Calculated properties

crystal, symmetry, case, theory, surface energy [J/m²]
(0001) PtBa2 surface, R-3m, terminated by Ba over Pt, r2SCAN+rVV10, 0.27
(001) B31 manganese phosphide surface, -, terminated by P over Mn, r²SCAN, 1.49
(001) Cs2PSe5 surface, P-1, terminated by Se over Cs, r2SCAN+rVV10, 0.37
CsBrF, I4/mmm, "(110) surface, ending in CsBrF over CsBrF", r2SCAN+rVV10, 0.18
(111) GeAsTe2 surface, Pmmm, terminated by half a plane of AsTe over GeTe, r2SCAN+rVV10, 0.24
(001) stannite-type CFTSe surface, -, terminated by half a plane of Cu over 2 Se, r²SCAN, 0.33
(110) MoBi2O6 surface, Pca21, terminated by O over BiO2, r²SCAN, 0.51
(011) C5H4N2O5Pb surface, P21/c, "terminated by HO over CN (out of C2H5ON2), CH5ON (out of C2H5ON2) and C", r2SCAN+rVV10, 0.35
(10-10) Sr3Te2Se surface, P-3m1, terminated by Sr (out of SrTe) over Te (out of SrTe) and SrSe, r2SCAN+rVV10, 0.91
Ba2PtZn2, C2/m, "(20-1) surface, ending in Zn over Ba", r²SCAN, 0.42
Hf4CuSi4, C2/m, "(112) surface, ending in Si over HfSi", r²SCAN, 1.87
Sc8C2N3, C2/m, "(110) surface, ending in 2 Sc over CN", r²SCAN, 1.71
(100) Zn4CdTe4Se surface, Imm2, terminated by Zn4CdTe4Se over Zn4CdTe4Se, r2SCAN+rVV10, 0.44
Ni3Cu, R-3m, "(10-11) surface, ending in half a plane of Cu over Ni", r²SCAN, 2.22
(01-15) eitelite Na2MgC2O6 surface, -, terminated by O over O and O, r²SCAN, 0.46
(20-1) GaCoCe surface, C2/m, terminated by Ce over Ga, r²SCAN, 1.26